With PBEsol, we obtain for a (11-20) slab of rhombohedral CuCo₃ [R-3m] (3.7 Å thin film) a magnetization M of 1.35 μB/atom.
Calculations on orthorhombic Ti₂Zr₂HfN₅ [Immm] with SCAN+rVV10 (remark: doubtful: it includes the strain energy of another functional's geometry) yield a formation energy of -2.00 eV per atom.
With r2SCAN, we obtain for a (100) slab of tetragonal Cr₂La₂CSi₂ [I4/mmm] (4.0 Å thin film) a surface energy σ of 1.17 J/m2.
Calculations on a neutral Se antisite on the Nb site in orthorhombic NbNa₃S₂Se₂ [Fmm2] (32-atom supercell) with HSE06 yield a computed largest gap near E_F of 1.047 eV, a computed HOMO-LUMO gap of 1.034 eV, a total spin moment m_s of the cell of 1 Bohr magnetons and a largest atomic spin magnetic moment of 0.290 Bohr magnetons.